First-principles data

the study of a defect in HSE06 (on r2SCAN's structures) predicts that a P substitutional on Si in scheelite-type hafnium silicate has a dopant donor ionisation energy from the conduction-band edge calculated with HSE06 of 1.03 eV, a HSE06 defect acceptor level above the VBM of 5.70 eV and a depth of the deepest CTL from the closest band edge (HSE06 hybrid functional) of 1.03 eV.